According to rev-vdW-DF2, Rh(CH2CHCH) adsorbed on the Al/Rh-terminated (110) surface of RhAl precovered with Al at 11.9 nm⁻² (1.01 nm² cell) (remark: this method missed its lab check on clean surfaces; it binds differently on the clean surface) has a ΔΔE_ads vs. clean surface (positive = weaker binding) of -2.48 eV.